Computed values

* SiO2 (space group P6222), -0.5% uniaxial strain along [0001]: DFT (PBE) electron effective mass 0.52 m_e [measured: SiO2 (amorphous): electron mass 0.5 m_e (film, tunnelling effective mass, thermally grown thin oxide, Fowler-Nordheim tunnelling)]
* double perovskite cesium silver indium bromide (space group #225): r2SCAN meta-GGA electron effective mass 0.21 m_e
* Cs3CuS (space group P63/mmc): r2SCAN meta-GGA electron effective mass 0.60 m_e
* NaCrO2 (sodium chromite) (space group #12): DFT (PBEsol) electron effective mass 1.62 m_e
* Al2 S1 Se1, sheet, keeping the Ga2SeS lattice: r2SCAN meta-GGA electron effective mass 0.52 m_e
* C8 Ge1 Si7 (space group #8), keeping the SnSi7C8 lattice: GFN1-xTB (tight binding) electron effective mass 0.54 m_e
* Ga3 N6 Sc2 Y1 (space group #156): DFT (PBEsol) electron effective mass 0.39 m_e
* Ga1 Hg1 In1 Te4 (space group #82), +2.25% isotropic strain within the (001) plane: DFT (PBEsol) electron effective mass 0.07 m_e
* In6 Mo1 O12 (space group #148): DFT (PBEsol) electron effective mass 0.26 m_e
* SnHfS4, sheet, on the lattice of SnPtS4: optB88-vdW (remark: doubtful: the gap is so narrow that the bands may be inverted) electron effective mass 0.30 m_e
* Al1 Ga1 P2 (space group #31), keeping the GaAlAs2 lattice: r2SCAN meta-GGA (remark: doubtful: the result may have an error that comes from the set-up or the analysis) electron effective mass 0.20 m_e
* 15R-SiC (space group R3m), +1% biaxial strain in the (0001) plane: DFT (PBEsol) electron effective mass 0.34 m_e [measured: unstrained SiC (15R, R3m): electron mass 1 m_e]
* Na6 S4 Zn1 (space group #186): DFT (PBEsol) electron effective mass 0.26 m_e
* h-boron nitride (space group #194): GFN1-xTB (tight binding) electron effective mass 0.71 m_e
* Al1 Hf2 Nb1 O8 (space group #82): TPSS electron effective mass 1.47 m_e
* Pt2 S8 Sn1 Ti1 (space group #12): GFN1-xTB (tight binding) (remark: doubtful: it relaxed to a cell whose proportions differ from the given one's by over 8%) electron effective mass 0.92 m_e